Computed values

monoclinic RbFeRuCl6 in C2 | r2SCAN+U+rVV10 shifted to the HSE06 gap | refractive index along the b axis at 589 nm: 1.90 | refractive index at 589 nm at 40° to the c axis: 1.90 | index of refraction at 41° to the a-axis for a wavelength of 589 nm: 1.92
triclinic C18H36La2O18S6 in P-1 | r2SCAN+rVV10 shifted to the HSE06 gap | index of refraction at 32° to the a-axis for a wavelength of 589 nm: 1.64 | refractive index at 589 nm for light polarized at 12° to b: 1.75 | refractive index at 589 nm at 14° to the c axis: 1.77
CaSb10O10S6 in C2/c | r2SCAN shifted to the HSE06 gap | refractive index nearly perpendicular to (100) at a wavelength of 589 nm: 2.62 | refractive index along the b axis at 589 nm: 2.65 | refractive index at 589 nm at 6° to the c axis: 2.82
rhombohedral Y7FeCl12 in R-3 | r2SCAN+rVV10 shifted to the HSE06 gap | refractive index perpendicular to the c axis at 589 nm: 2.61 | RI at 589 nm (along c): 2.40
tetragonal KAuO in I4/mmm | r2SCAN shifted to the HSE06 gap | refractive index perpendicular to the c axis at 589 nm: 2.17 | RI at 589 nm (along c): 1.95
triclinic Ag2HgAuCl6 in P1 | r2SCAN+rVV10 shifted to the HSE06 gap | refractive index n for 589 nm light polarised almost normal to the a–b plane: 2.04 | refractive index at 589 nm for light polarized at 6° to b: 2.26 | index of refraction at 27° to the a-axis for a wavelength of 589 nm: 2.38
hexagonal LiSrP in P63/mmc | r2SCAN shifted to the HSE06 gap | refractive index perpendicular to the c axis at 589 nm: 2.86 | RI at 589 nm (along c): 3.36
rhombohedral Ba3AgUS6 in R-3c | r2SCAN+rVV10 shifted to the HSE06 gap | refractive index perpendicular to the c axis at 589 nm: 2.51 | RI at 589 nm (along c): 2.60
monoclinic LiBiAs2O7 in C2 | r2SCAN shifted to the HSE06 gap+SOC | refractive index at 589 nm at 14° to the c axis: 1.97 | refractive index along the b axis at 589 nm: 2.00 | index of refraction at 23° to the a-axis for a wavelength of 589 nm: 2.03
rhombohedral Mg2NCl in R-3m | r2SCAN shifted to the HSE06 gap | refractive index perpendicular to the c axis at 589 nm: 2.02 | RI at 589 nm (along c): 2.14
rhombohedral Eu2SeI2 in R-3m | r2SCAN+rVV10 shifted to the HSE06 gap | refractive index perpendicular to the c axis at 589 nm: 2.70 | RI at 589 nm (along c): 2.59
triclinic CuCdCl4·4H2O in P-1 | r2SCAN+rVV10 shifted to the HSE06 gap | refractive index at 589 nm for light polarized at 51° to b: 1.67 | refractive index at 589 nm for light polarized at 43° to b: 1.68 | refractive index at 589 nm at 46° to the c axis: 1.81
triclinic CH8N10 in P-1 | r2SCAN+rVV10 shifted to the HSE06 gap | index of refraction at 37° to the a-axis for a wavelength of 589 nm: 1.56 | refractive index at 589 nm for light polarized at 21° to b: 1.63 | refractive index at 589 nm at 35° to the c axis: 1.74
orthorhombic Ba6SnGe2 in Immm | r2SCAN shifted to the HSE06 gap | index of refraction for a-polarized light (589 nm): 3.19 | refractive index along the b axis at 589 nm: 3.76 | RI at 589 nm (along c): 3.39
monoclinic Cs3K2NpO6 in C2/m | r2SCAN shifted to the HSE06 gap+SOC | index of refraction for a-polarized light (589 nm): 1.87 | refractive index along the b axis at 589 nm: 1.88 | refractive index at 589 nm normal to the ab plane: 1.91
rhombohedral MnPt3O8 in R-3m | r2SCAN+rVV10 shifted to the HSE06 gap | refractive index perpendicular to the c axis at 589 nm: 3.06 | RI at 589 nm (along c): 2.29
triclinic ZnMn3O10 in P-1 | r2SCAN+U+rVV10 shifted to the HSE06 gap | refractive index at 589 nm normal to the ab plane: 1.88 | index of refraction at 45° to the a-axis for a wavelength of 589 nm: 2.21 | refractive index at 589 nm for light polarized at 15° to b: 2.27
C2H10N2O8P2Zn2 in C2/c | r2SCAN+rVV10 shifted to the HSE06 gap | refractive index along the b axis at 589 nm: 1.61 | refractive index nearly perpendicular to (100) at a wavelength of 589 nm: 1.61 | refractive index at 589 nm at 3° to the c axis: 1.62
orthorhombic BaGdAuS3 in Cmcm | r2SCAN shifted to the HSE06 gap | index of refraction for a-polarized light (589 nm): 2.76 | refractive index along the b axis at 589 nm: 2.67 | RI at 589 nm (along c): 2.77
monoclinic C20H10O2 in C2/c | r2SCAN+rVV10 shifted to the HSE06 gap | RI at 589 nm (along c): 2.16 | refractive index along the b axis at 589 nm: 2.31 | index of refraction for a-polarized light (589 nm): 2.44
orthorhombic CsRhF5 in Imma | r2SCAN shifted to the HSE06 gap | index of refraction for a-polarized light (589 nm): 1.72 | refractive index along the b axis at 589 nm: 1.68 | RI at 589 nm (along c): 1.68
monoclinic In4(P2S6)3 in P21/c | r2SCAN+rVV10 shifted to the HSE06 gap | refractive index at 589 nm normal to the bc plane: 2.40 | refractive index along the b axis at 589 nm: 2.74 | RI at 589 nm (along c): 2.74
monoclinic Tl2CeBiS4 in P2/m | r2SCAN+rVV10 shifted to the HSE06 gap | refractive index along the b axis at 589 nm: 2.86 | index of refraction at 32° to the a-axis for a wavelength of 589 nm: 2.87 | refractive index at 589 nm at 14° to the c axis: 2.90
orthorhombic RbCd2F5 in Immm | r2SCAN shifted to the HSE06 gap | index of refraction for a-polarized light (589 nm): 1.55 | refractive index along the b axis at 589 nm: 1.56 | RI at 589 nm (along c): 1.56
monoclinic CrPa(PO4)2 in C2/m | r2SCAN+U shifted to the HSE06 gap | refractive index at 589 nm at 63° to the c axis: 1.75 | refractive index along the b axis at 589 nm: 1.78 | index of refraction at 21° to the a-axis for a wavelength of 589 nm: 1.84
CeHf3O8 in P1 | r2SCAN shifted to the HSE06 gap | refractive index at 589 nm for light polarized at 36° to b: 2.21 | refractive index at 589 nm at 27° to the c axis: 2.23 | index of refraction at 24° to the a-axis for a wavelength of 589 nm: 2.26
tetragonal Ra2SrSc2O6 in I4/mmm | r2SCAN shifted to the HSE06 gap | refractive index perpendicular to the c axis at 589 nm: 1.99 | RI at 589 nm (along c): 2.01
hexagonal CsRbGd2O4 in P-6m2 | r2SCAN shifted to the HSE06 gap | refractive index perpendicular to the c axis at 589 nm: 1.97 | RI at 589 nm (along c): 1.90
hexagonal CsTmS2 in P63/mmc | r2SCAN+rVV10 shifted to the HSE06 gap | refractive index perpendicular to the c axis at 589 nm: 2.28 | RI at 589 nm (along c): 2.23
Cs3SnPS7 in P-1 | r2SCAN+rVV10 shifted to the HSE06 gap | index of refraction at 13° to the a-axis for a wavelength of 589 nm: 2.06 | refractive index at 589 nm at 41° to the c axis: 2.12 | refractive index at 589 nm at 50° to the c axis: 2.27
Mn3VO6 in Cmc21 | r2SCAN+U shifted to the HSE06 gap | index of refraction for a-polarized light (589 nm): 2.29 | refractive index along the b axis at 589 nm: 2.19 | RI at 589 nm (along c): 2.33
triclinic TiNb3(PO4)6 in P1 | r2SCAN+U shifted to the HSE06 gap | refractive index at 589 nm at 17° to the c axis: 1.68 | index of refraction at 51° to the a-axis for a wavelength of 589 nm: 1.74 | refractive index at 589 nm for light polarized at 10° to b: 1.82